DFT (PBEsol) run on ML CuInP₂S₆ (CuInP₂S₆ prototype), at +1% biaxial strain, in a form with the mobile ion in the middle plane, moved towards the other metal, on the polar form's lattice (remark: not checked against measurements) finished: ΔE relative to the polar state = 205.76 meV per 10-atom cell